r²SCAN+D3(BJ)-ATM gives Ga3LaSc2 [#123] ((001) biaxial strain, ε = +1.6%) a cell volume per atom of 21.2 Å³ per atom. SG4 gives GaAl3P3Sb [Pmm2] a calculated energy gap of 0.51 eV. r²SCAN gives CdPbS3Sn [#156] (+1.5% equibiaxial strain in (0001), other strain components zero) a calculated energy gap of 0.75 eV. HSE06 gives Au2S4SiZn [#31] ((001) biaxial strain, ε = -1.2%) a calculated energy gap of 2.42 eV. HSE03 predicts that CsSe2Y [#166] (in the CsLaSe2 lattice) has a calculated energy gap of 2.78 eV. optPBE-vdW predicts that CuPdTi [#107] (in the HfPdCu lattice) has a density of states within about 0.2 eV of the Fermi energy of 0.703 states/eV per atom and a Fermi-surface average of v_F of 2.647 10⁵ m/s. r²SCAN gives CoKO2 [#129] ((001) biaxial strain, ε = -1%) (remark: not the ground state; without LO-TO splitting) a highest phonon wavenumber at q = 0 (without LO–TO splitting) of 779 1/cm. r²SCAN+D3(BJ) gives S5Se5Sn2Ti3 [#156] a density of states within about 0.4 eV of the Fermi energy of 0.222 states/eV per atom. HSE06 gives CuIr2Zn [#99] (uniaxial strain ∥ [100]: -1.5%) a calculated energy gap of 0.00 eV. BLYP gives LaAuMn2 [R3m] (remark: not the ground state) a density of states within about 0.2 eV of the Fermi energy of 1.067 states/eV per atom, a Fermi-surface average of v_F of 1.957 10⁵ m/s, a spin polarization near the Fermi level of -55.03 % and a maximum site-projected spin moment of 3.867 Bohr magnetons. PBEsol gives Ag2O4SiZn [#7] (uniaxial strain ∥ [001]: -1%) a calculated direct gap E_g,dir of 0.646 eV. HSE06 gives Cl2Fe2OS2Sr2 [#139] a wavenumber of the lowest-lying optical phonon at the Brillouin zone centre (negative if imaginary) of 62.05 1/cm. r²SCAN predicts that Li2Na2O4Zr [#12] has a mean distance between the zirconium site and the 6 closest atoms of 2.125 Å. r²SCAN predicts that Ag4PdSr [#187] (in the SrPdCu4 lattice) has a wavenumber of the lowest-lying optical phonon at the Brillouin zone centre (negative if imaginary) of -45.09 1/cm. SCAN+rVV10 gives HfSe2 [#166] ((0001) biaxial strain, ε = +1.5%) a cell volume per atom of 26.3 Å³ per atom. BEEF-vdW predicts that Br3Hf2ISe4 [#1] has a cell volume per atom of 31.5 Å³ per atom. PBEsol gives CaGa3 [#221] (remark: without LO-TO splitting) a highest phonon wavenumber at q = 0 (without LO–TO splitting) of 232 1/cm. HSE06 gives CuInY [#194] a calculated energy gap of 0.00 eV. r²SCAN+D3(BJ) gives ZrSn2S3Se3 [P3m1] (+1% biaxial strain in the (0001) plane, other dimensions held) a wavenumber of the lowest-lying optical phonon at the Brillouin zone centre (negative if imaginary) of 19.06 1/cm. r²SCAN+D4 gives BrCd2ClF4K2 [#107] (remark: without LO-TO splitting) a highest phonon wavenumber at q = 0 (without LO–TO splitting) of 443 1/cm. HSEsol predicts that MgMn2P2 [#164] has a net magnetization of 1.99 μ_B/atom. PBEsol gives I6KLaNa2 [#146] a calculated direct gap E_g,dir of 3.228 eV. PBEsol predicts that AlAu3 [#221] (remark: without LO-TO splitting) has a highest phonon wavenumber at q = 0 (without LO–TO splitting) of 170 1/cm. HISS gives NSi2SrZn2 [#69] a calculated energy gap of 0.00 eV.